At the transition-state theory on optB88-vdW//r2SCAN+rVV10 (no better than guessing on published processes) level, the initial uptake of bis(cyclopentadienyl)ruthenium with no inhibitor on bare Ru(0001) versus bare amorphous HfO2 (precursor at 10 Pa) (remark: r2SCAN+rVV10 missed its lab check on sticking probabilities; first steps on ideal surfaces, not a film's selectivity; one patch of a glass that a learned potential made; the limits are for a further step that takes 1 s or no time; this approach missed its lab check on selectivity; uptake on Ru(0001) may be too high; uptake on bare HfO2 is rough) shows a lower bound on log10[r(Ru(0001))/r(bare HfO2)] at 250 °C of 9.7, a lower bound on log10[r(Ru(0001))/r(bare HfO2)] at 350 °C of 8.7, an upper limit of the common logarithm of the uptake rate on Ru(0001) relative to bare HfO2 at 250 °C of 11.0 and an upper limit of the common logarithm of the uptake rate on Ru(0001) relative to bare HfO2 at 350 °C of 12.0.